Simulation summary

1. Li interstitial in a-Al₂SiO₅, charge +1, Fermi level at mid-gap, mean over cells' lowest sites: DD-PBE0 on r2SCAN geometries (remark: not checked against measurements; a learned potential made the glass) solution energy (against a free Li atom) -4.53 eV
2. amorphous SiOCN with 11% H (modelled as Si40O40N18C10H14), one NH3 molecule, at one cell's lowest site, centred 2.25 Å from the nearest atom of the undisturbed glass, closest contact H to O 2.10 Å: r2SCAN on r2SCAN+rVV10 geometries (remark: not checked against measurements; the glass is a bond-switching model) solution energy (from the free gas, negative if bound) -0.46 eV
3. nickel monoaluminide (space group Pm3̄m, cubic), F bound to the Al vacancy, F next to 2 Al, one Ni atom moved from its own site to a site of Al, including the vacancy's formation, F taken from HF with release of H2, removed Al referred to the pure element: r²SCAN (remark: not checked against measurements) solution energy (without zero-point energy) 3.28 eV, solution energy (with zero-point energy) 3.21 eV
4. a-AlN, one Ar atom, at one cell's lowest site, centred 0.78 Å from the nearest atom of the undisturbed glass, closest contact Ar to Al 2.52 Å: r2SCAN+rVV10 (remark: not checked against measurements; a learned potential made the glass; bonds of the glass change) solution energy (from the free gas, negative if bound) 2.97 eV, zero-point correction to the solution energy 0.04 eV